Computed values

[r²SCAN] HfPtAl [P-62m], (10-10) surface, 6.1 Å film: surface energy = 2.3 J/m²
[r²SCAN] wolframite-type magnesium molybdate(010) [P2/c], 5.7 Å film: surface energy = 0.6 J/m²
[r²SCAN] Cd5HgTe6(100) [C2], 13.8 Å film: surface energy = 0.3 J/m²
[MACE-MPA-0 (machine-learned potential)] Sc4RuCo [I422], (100) surface, 12.5 Å film: surface energy = 1.1 J/m²
[r²SCAN] AlSnS2(100) [I4/mcm], 11.7 Å film: surface energy = 0.1 J/m²
[r2SCAN+D4] RbSbF3Br(010) [P-1], 6.8 Å film (remark: doubtful: it includes the strain energy of another functional's geometry): surface energy = 0.2 J/m²
[HSE12s] Ba4SrZn5 [P4/mmm], (110) surface, 5.6 Å film (remark: doubtful: it includes the strain energy of another functional's geometry): surface energy = 0.4 J/m²
[GGA-PBEsol] Y3RhAl3Sn2 [P-62m], (10-10) surface, 18.6 Å film: surface energy = 1.2 J/m²
[DFT-LDA] AgCuIn2Te4(100) [I-42m], 15.8 Å film (remark: doubtful: it includes the strain energy of another functional's geometry): surface energy = 0.9 J/m²
[HSE] Cs2BaCd2Se4 [C2/m], (010) surface, 6.7 Å film: surface energy = 0.4 J/m²
[vdW-DF2] sodium aluminum tetrafluoride (NaAlF4) [Cmcm], (110) face, 7.1 Å film (remark: doubtful: it includes the strain energy of another functional's geometry): surface energy = 0.6 J/m²
[N12] WTiSi2C4(11-20) [P3m1], 7.9 Å film (remark: doubtful: it includes the strain energy of another functional's geometry): surface energy = 2.1 J/m²
[MACE-MPA-0 (machine-learned potential)] CrMn2Si(110) [P4/mmm], 3.9 Å film: surface energy = 2.0 J/m²
[GGA-PBEsol] Y3NiSn5(10-10) [P-62m], 6.6 Å film: surface energy = 0.7 J/m²
[r2SCAN+D3(BJ)] Ca2AgCu2(010) [C2/c], 8.4 Å film: surface energy = 1.1 J/m²
[r²SCAN] CuAuSn(110) [F-43m], 10.7 Å film: surface energy = 0.8 J/m²
[rSCAN] CsBaIrH6(110) [F-43m], 11.7 Å film (remark: doubtful: it includes the strain energy of another functional's geometry): surface energy = 0.2 J/m²
[HSE] TiMn2Ga5(100) [I4/mmm], 7.6 Å film (remark: doubtful: it includes the strain energy of another functional's geometry): surface energy = 1.1 J/m²
[HSE12s+SOC] La2Sc(10-10) [R32], 3.6 Å film (remark: doubtful: it includes the strain energy of another functional's geometry): surface energy = 0.9 J/m²
[MACE-MPA-0 (machine-learned potential)] ThPd2Ge2(100) [I4/mmm], 6.4 Å film: surface energy = 1.2 J/m²
[GGA-PBEsol] RbAg3Te2(110) [C2/m], 4.3 Å film: surface energy = 0.3 J/m²
[vdW-DF3-opt1] NbNi2(110) [Cmcm], 7.7 Å film (remark: doubtful: it includes the strain energy of another functional's geometry): surface energy = 2.5 J/m²
[DFT-LDA] Zr3TiAs4 [P3m1], (11-20) surface, 9.3 Å film (remark: doubtful: it includes the strain energy of another functional's geometry): surface energy = 1.7 J/m²
[HSE] ThAsS(100) [P4/nmm], 7.9 Å film (remark: doubtful: it includes the strain energy of another functional's geometry): surface energy = 0.8 J/m²
[HSE] TiNbWAl(110) [P4mm], 9.2 Å film (remark: doubtful: it includes the strain energy of another functional's geometry): surface energy = 2.5 J/m²
[GGA-PBEsol] MgLa2(100) [Cmcm], 7.6 Å film: surface energy = 0.9 J/m²
[GGA-PBEsol] MnAl [P4/mmm], (101) surface, 10.7 Å film: surface energy = 2.0 J/m²
[PET-MAD-S 1.6 (machine-learned potential)] SrGeN2(001) [P21/c], 7.9 Å film: surface energy = 1.3 J/m²
[HSE] Pd2Au3Sn2(010) [C2/m], 5.2 Å film (remark: doubtful: it includes the strain energy of another functional's geometry): surface energy = 1.0 J/m²
[MACE-MPA-0 (machine-learned potential)] Sr2La2O5 [Cmce], (001) surface, 10.2 Å film: surface energy = 1.2 J/m²
[PBEsol+D3(BJ)] Cd3Hg2SeTe4(11-20) [R3m], 9.1 Å film (remark: doubtful: it includes the strain energy of another functional's geometry): surface energy = 0.5 J/m²
[HSE] CaLaAsSe [R3m], (11-20) surface, 6.4 Å film: surface energy = 1.1 J/m²